{"formula": "(100) monoclinic Bi1 Ir1 O4 surface", "sg": "P21/c, #14", "case": "O-terminated, with Bi beneath", "xc": "r²SCAN", "perpendicular relaxation of the outermost oxygen atoms away from the slab's central plane [Å]": -0.03}
{"formula": "monoclinic B4 Ba2 O11 Sc2", "sg": "C2/c, #15", "case": "neutral B vacancy, site 8f at 0.05 0.33 0.91, B-rich", "xc": "r²SCAN", "unrelaxed formation energy E_f [eV]": 10.65, "change in net magnetic moment [μ_B]": 1}